crystal  case  method  remark  result
amorphous Ti90Ta10 oxide  -  r²SCAN with HSE06's shift  a learned potential made the glass  theoretical Tauc-plot optical bandgap 4.085 eV; index of refraction at 633 nm 2.387
amorphous Co25Cu18.8Nb18.8Ti18.8Zr18.8  -  r2SCAN  a learned potential made the glass; this method failed its lab check  phonon thermal conductivity at 300 K 0.71 W/mK
amorphous Ga₂O₃  Ga-site P (PGa), mean across sites  HSE06  this method missed its lab check; a learned potential made the glass  0 → +1 charge transition level above the valence band top, atoms fixed in the relaxed structure of charge state 0 0.53 eV; energy separation from the vertical 0 → +1 level up to the conduction band edge 3.23 eV; -1 → 0 charge transition level above the valence band top, atoms fixed in the relaxed structure of charge state -1 2.32 eV; energy separation from the vertical -1 → 0 level up to the conduction band edge 1.43 eV
amorphous W-Zr-B (13 at.% Zr and 10 at.% B, balance W)  -  r2SCAN  a learned potential made the glass  density 15.7 g/cc
amorphous HfYON (25.3 at.% Hf, 12.4 at.% Y, 48.6 at.% O and 13.7 at.% N)  -  r²SCAN+rVV10  a learned potential made the glass  density 8.15 g/cc
amorphous La₂Hf₂O₇  O-site Cl (ClO), averaged over sites, E_F = E_VBM, relative to Cl₂ and O₂ molecules  HSE06  this method failed its lab check; a learned potential made the glass; the carrier often lies away from the defect  formation energy of the 0 charge state 3.14 eV; formation energy of the -1 charge state 7.75 eV
27.4Ga$_{2}$O$_{3}$–51SnO$_{2}$–21.7ZnO glass (mol%)  -  r²SCAN+rVV10  a learned potential made the glass; this method failed its lab check; its conductivities tend to be low  Allen–Feldman thermal conductivity κ_AF at T = 100 K 0.452 W/mK; Allen–Feldman thermal conductivity κ_AF at T = 150 K 0.601 W/mK; Allen–Feldman thermal conductivity κ_AF at T = 200 K 0.702 W/mK; Allen–Feldman thermal conductivity κ_AF at T = 250 K 0.772 W/mK; Allen–Feldman thermal conductivity κ_AF at T = 400 K 0.883 W/mK; Allen–Feldman thermal conductivity κ_AF at T = 500 K 0.917 W/mK
amorphous La2Si2O7  interstitial Cl, mean over sites, Fermi level at the valence band's top, against Cl2 molecules  r2SCAN  the same calculation in HSE06 failed its lab check; a learned potential made the glass  formation energy of the +1 charge state -0.13 eV; formation energy of the 0 charge state 0.74 eV; formation energy of the -1 charge state 1.09 eV
amorphous SiAlON (28 at.% Si, 10.9 at.% Al, 38.5 at.% O and 22.6 at.% N)  -  r²SCAN+rVV10  a learned potential made the glass  harmonic specific heat at 500 K 0.975 J/(g K); harmonic specific heat at 600 K 1.04 J/(g K)
amorphous Fe-B-Ni (24 at.% B and 11 at.% Ni, balance Fe)  -  r2SCAN  a learned potential made the glass  harmonic specific heat at 100 K 0.232 J/(g K); harmonic specific heat at 150 K 0.335 J/(g K); harmonic specific heat at 200 K 0.400 J/(g K); harmonic specific heat at 250 K 0.441 J/(g K); harmonic specific heat at 300 K 0.468 J/(g K); harmonic specific heat at 400 K 0.500 J/(g K)
amorphous tantalum bismuth zinc aluminum oxide (Ta₀.₅₈Bi₀.₂₅Zn₀.₀₉Al₀.₀₈O₂.₀₃₅)  -  r²SCAN+rVV10  a learned potential made the glass  κ_min (Cahill-Pohl, 300 K) 0.73 W/mK; high-temperature amorphous limit of thermal conductivity (Cahill–Pohl) 0.78 W/mK; longitudinal sound velocity v_l 3.88 km/s; shear sound velocity 2.12 km/s
amorphous Te-Ge-P (39 at.% Ge and 5 at.% P, balance Te)  -  r²SCAN+rVV10  a learned potential made the glass; this method failed its lab check; its conductivities tend to be low  Allen–Feldman thermal conductivity κ_AF at T = 100 K 0.142 W/mK; Allen–Feldman thermal conductivity κ_AF at T = 150 K 0.148 W/mK; Allen–Feldman thermal conductivity κ_AF at T = 200 K 0.150 W/mK; Allen–Feldman thermal conductivity κ_AF at T = 250 K 0.151 W/mK; Allen–Feldman thermal conductivity κ_AF at T = 400 K 0.152 W/mK; Allen–Feldman thermal conductivity κ_AF at T = 500 K 0.152 W/mK